Simulation summary

LC-ωPBE-D3(BJ)/SMD//B3LYP-D4 run on aqueous Sn-O scission with H₂O₂ as the etching species (no O-O cleavage, Sn(OH)₃-OSn(OH)₃ cluster for SnO₂), 1 M etchant, 3 more waters treated explicitly, bond from the metal to the incoming group forms first (remark: this method missed its lab check; includes the metal's uptake of water; the metal may hold too few waters; forms with a further bridge, which can be much lower, were left out) finished: Gibbs free energy of the reactant complex relative to the separated reactants at 25 °C = -72.3 kJ mol⁻¹, activation free energy from the separated reactants to the first transition state (Sn–O bond formation) at 25 °C = -33.7 kJ mol⁻¹, free energy of intermediate 1 (bond not yet cleaved, new ligand other than water bound to the metal) at 25 °C with respect to the separated reactants = -70.8 kJ mol⁻¹, relative free energy of the second transition structure (H transfer) at 25 °C, with the sum of the isolated reactants set to zero = -47.8 kJ mol⁻¹, relative free energy of the bond-intact second intermediate bearing a new non-aqua ligand on the metal (25 °C, sum of isolated reactants set to zero) = -63.7 kJ mol⁻¹, G(TS3, Sn-O breaking) − ΣG(isolated reactants) at 25 °C = -21.5 kJ mol⁻¹
ωB97M-V/SMD//B3LYP-D4 run on H₂PO₄⁻ attack on an Al(OH)₂(H₂O)-OAl(OH)₂(H₂O) cluster representing Al₂O₃ with Al–O bond rupture in aqueous medium, 1 M etchant, 3 more waters treated explicitly, bond from the metal to the incoming group forms first (remark: this method missed its lab check; includes the metal's uptake of water; the metal may hold too few waters; forms with a further bridge, which can be much lower, were left out) finished: Gibbs free energy of the reactant complex relative to the separated reactants at 25 °C = -14.3 kJ mol⁻¹, activation free energy from the separated reactants to the first transition state (Al–O bond formation) at 25 °C = -2.7 kJ mol⁻¹, ΔG of the intermediate vs. separated reactants (bond intact, new ligand other than H2O on the metal, 25 °C) = -47.8 kJ mol⁻¹, relative free energy of TS2 at 25 °C (Al-O cleavage, separated reactants taken as zero) = -8.6 kJ mol⁻¹, relative free energy of the product complex (PC) at 25 °C, with the sum of the isolated reactants set to zero = -32.1 kJ mol⁻¹
LC-ωPBE-D3(BJ)/SMD//B3LYP-D4 run on the aqueous cleavage of the Si-O bond of Si(NH2)2(OH)-OSiH3 (a cluster model of silicon oxynitride) by HF, 3 further explicit waters, etchant at 1 mol/L, associative path (remark: this method missed its lab check) finished: Gibbs free energy of the reactant complex relative to the separated reactants at 25 °C = -5.8 kJ mol⁻¹, activation free energy from the separated reactants to the first transition state (Si–O bond formation) at 25 °C = 24.9 kJ mol⁻¹, relative free energy ΔG of the adduct IM1 at 25 °C (separated reactants taken as zero) = -1.6 kJ mol⁻¹, G_rel of the 2nd TS (2 H transfers, T = 25 °C, zero at isolated reactants) = 7.0 kJ mol⁻¹, ΔG of the second intermediate vs. separated reactants (adduct, 25 °C) = -7.3 kJ mol⁻¹, G(TS3, 3 H transfers) − ΣG(isolated reactants) at 25 °C = 6.1 kJ mol⁻¹
ωB97M-V/SMD//B3LYP-D4 run on aqueous reaction Si(OH)₃-NH₂ + F⁻ (Si–N cleavage, SiN_x cluster model), 1 further explicit water, etchant at 1 mol/L, associative path (remark: this method missed its lab check; with so few waters the separated reactants lie too high, so the etchant seems too reactive) finished: Gibbs free energy of the reactant complex relative to the separated reactants at 25 °C = -9.3 kJ mol⁻¹, activation free energy from the separated reactants to the first transition state (Si–F bond formation) at 25 °C = 8.1 kJ mol⁻¹, relative free energy ΔG of the adduct IM1 at 25 °C (separated reactants taken as zero) = -5.3 kJ mol⁻¹, relative free energy of the second transition structure (H transfer) at 25 °C, with the sum of the isolated reactants set to zero = 15.3 kJ mol⁻¹, ΔG of the second intermediate vs. separated reactants (adduct, 25 °C) = 7.3 kJ mol⁻¹, Gibbs free energy of the third intermediate (adduct) relative to the separated reactants at 25 °C = -3.2 kJ mol⁻¹
ωB97M-V/C-PCM//B3LYP-D4 run on aqueous Si-O scission with F⁻ as the etching species (Si(OH)₃-OSiF₃ cluster for SiO₂), plus 3 explicit H2O, etchant conc. 1 M, proceeding associatively (remark: this method missed its lab check) finished: Gibbs free energy of the reactant complex relative to the separated reactants at 25 °C = -1.1 kJ mol⁻¹, activation free energy from the separated reactants to the first transition state (Si–F bond formation) at 25 °C = 20.0 kJ mol⁻¹, ΔG of the adduct intermediate with respect to the separate reactants at 25 °C = -8.7 kJ mol⁻¹, relative free energy of TS2 at 25 °C (Si-O cleavage, separated reactants taken as zero) = 17.0 kJ mol⁻¹, relative free energy of the product complex (PC) at 25 °C, with the sum of the isolated reactants set to zero = -17.5 kJ mol⁻¹
LC-ωPBE-D3(BJ)/SMD//B3LYP-D4 run on Si–N bond-breaking step in wet etching of silicon nitride by aqueous HF in the presence of H₃O⁺ (Si(OH)-NH at one corner of a Si₄(NH)₆ cage cluster, H at the others), adduct-free direct pathway, 1 M etchant as a preformed complex, 3 added explicit waters (remark: this method missed its lab check) finished: Gibbs free energy of the reactant complex relative to the separated reactants at 25 °C = -33.7 kJ mol⁻¹, relative free energy of the TS (Si-F formation and Si-N cleavage, separated reactants = 0, 25 °C) = -19.4 kJ mol⁻¹, relative free energy of the product complex (PC) at 25 °C, with the sum of the isolated reactants set to zero = -149.9 kJ mol⁻¹
ωB97M-V/C-PCM//B3LYP-D4 run on aqueous oxidation of the Si-Si bond of SiH2(OH)-Si(SiH3)2GeH3 (a cluster model of SiGe) by peracetic acid, 3 additional explicit water molecules, 1 M etchant, stepwise oxidation (remark: this method missed its lab check) finished: Gibbs free energy of the reactant complex relative to the separated reactants at 25 °C = 26.7 kJ mol⁻¹, activation free energy ΔG‡ from the isolated reactants to TS1 at 25 °C (H transfer with formation of the Si-O bond) = 100.5 kJ mol⁻¹, ΔG of the adduct intermediate with respect to the separate reactants at 25 °C = 76.6 kJ mol⁻¹, Gibbs free energy change from the free reactants to the second transition state (Si–O bond forms as the Si–Si and O–O bonds break) at 25 °C = 89.8 kJ mol⁻¹, relative free energy of the product complex (PC) at 25 °C, with the sum of the isolated reactants set to zero = -481.8 kJ mol⁻¹
LC-ωPBE-D3(BJ)/SMD//B3LYP-D4 run on rupture of the silicon–carbon bond of the low-k organosilicate model compound SiF₃-CH₃ by HF in an aqueous medium, 1 further explicit water, etchant at 1 mol/L, associative path (remark: this method missed its lab check) finished: Gibbs free energy of the reactant complex relative to the separated reactants at 25 °C = 29.1 kJ mol⁻¹, ΔG of the adduct intermediate with respect to the separate reactants at 25 °C = 52.5 kJ mol⁻¹, Gibbs energy of the second transition state relative to the separated reactants (Si-O forms, Si-C breaks and H transfer, 25 °C) = 145.8 kJ/mol, relative free energy of the product complex (PC) at 25 °C, with the sum of the isolated reactants set to zero = -48.9 kJ mol⁻¹